First-principles data

| formula | space group | case | theory | remark | result | experiment |
|---|---|---|---|---|---|---|
| MgSnF₆ (magnesium tin fluoride) | Fm3̄m, no. 225 | lattice fixed to that of MgTiF₆ | HSE06 | - | calculated smallest direct gap 8.008 eV | - |
| BaGe₃O₄ | P6̄2c, no. 190 | under biaxial strain of +2.4% in the (101̄0) plane | SCAN | - | calculated smallest direct gap 2.587 eV | - |
| CH7P7O4 | Pc | - | HISS | - | calculated smallest direct gap 2.643 eV; directionally averaged hole effective mass (harmonic mean) 1.528 m₀ | - |
| Te₂O₂SeS | Pm, no. 6 | under biaxial strain of +2% in the (001) plane, other dimensions fixed | r2SCAN+D3(BJ) | - | calculated smallest direct gap 1.637 eV | - |
| C₁₂H₁₂Cl₁₂ | P1̄, no. 2 | - | DSH | - | calculated smallest direct gap 8.180 eV | - |
| kyanite (Al₂SiO₅) | - | under biaxial strain of -2.4% in the (100) plane | HSEsol | - | calculated smallest direct gap 8.083 eV | unstrained Al2SiO5 (kyanite, P-1): band gap = 9.4 eV (300 K, normal-incidence specular reflectance) |
| Ga₂ZnGeO₆ | P3̄m1, no. 164 | - | r2SCAN+D3(BJ) | doubtful: the gap is so narrow that the bands may be crossed or inverted | calculated smallest direct gap 0.048 eV | - |
| ZnCdCa₂O₂S₂ | P3m1, no. 156 | - | HSEsol | - | calculated smallest direct gap 3.000 eV | - |
| ZnS | P63mc | at 2.5 GPa | HSE06 | - | calculated smallest direct gap 3.470 eV | ZnS (zincblende, F-43m) at ambient pressure: band gap = 3.7 eV (300 K) |
| HfSeTe | I2₁2₁2₁, no. 24 | - | HSE06 | - | calculated smallest direct gap 2.363 eV | - |
| Ba4CaTe5 | R-3m | +1.5% biaxial strain in the (0001) plane | HSE06 | - | calculated smallest direct gap 2.782 eV; E(ε) − E(0) 2.646 meV atom⁻¹; mean in-plane stress (negative in compression) 0.728 GPa | - |
| RbCuF₆ (rubidium copper fluoride) | R3̄m, no. 166 | - | MGGAC | - | calculated smallest direct gap 1.139 eV | - |
| Pt₂TiS₂Se₄ | Cm, no. 8 | - | r2SCAN50 | - | calculated smallest direct gap 3.258 eV | - |
| Ag₂PbBaTe₂F₂ | P4mm, no. 99 | - | CAM-B3LYP | - | calculated smallest direct gap 4.247 eV | - |
| CaZrTi2O7 | C2 | - | HSE06 | - | calculated smallest direct gap 5.557 eV; directionally averaged hole effective mass (harmonic mean) 2.100 m₀ | - |
| SnC₂O₄ | C2/c, no. 15 | under biaxial strain of -1.5% in the (001) plane, other dimensions fixed | HSE06 | - | calculated smallest direct gap 3.689 eV | - |